Calculated properties

Al2GaInO6(001) slab (C2/c), t_film = 7.8 Å | HSE06 | theoretical lowest direct band-gap energy E_dir: 3.005 eV
Na2HfI6 (R-3), sheet, 1 layer | GW (G₀W₀@r2SCAN) | theoretical lowest direct band-gap energy E_dir: 5.192 eV
ordered PbSe0.8Te0.2(001) slab (Immm), t_film = 10.9 Å | BEEF-vdW (remark: doubtful: the gap is so narrow that the bands may be crossed or inverted) | theoretical lowest direct band-gap energy E_dir: 0.145 eV
SnK2Br4(100) slab (C2/m), t_film = 6.2 Å | PBEsol | theoretical lowest direct band-gap energy E_dir: 2.907 eV
AuSrP(11-20) slab (P6_3/mmc), t_film = 6.5 Å | sX-LDA | theoretical lowest direct band-gap energy E_dir: 0.218 eV
ordered GaAs0.4Sb0.6(100) slab (I-4m2), t_film = 8.4 Å | HSE06 | theoretical lowest direct band-gap energy E_dir: 1.082 eV
AuAsTe (Pca21) | HSE06+D3 | theoretical lowest direct band-gap energy E_dir: 0.766 eV
Tl3SeF(010) slab (P2_1/m), t_film = 4.2 Å | HSE06 | theoretical lowest direct band-gap energy E_dir: 2.619 eV
TlRbS (C2/m) | HISS | theoretical lowest direct band-gap energy E_dir: 2.495 eV
MgAs2, thin (001)-oriented layer, approx. thickness 8 Å, Bi instead of the outermost As | PBEsol | theoretical lowest direct band-gap energy E_dir: 0.992 eV
SnMgSr(010) slab (Pnma), t_film = 9.7 Å | r2SCAN+rVV10 | theoretical lowest direct band-gap energy E_dir: 0.277 eV
GaAuSe2(101) slab (I-42m), t_film = 15.4 Å | HSE06 | theoretical lowest direct band-gap energy E_dir: 2.334 eV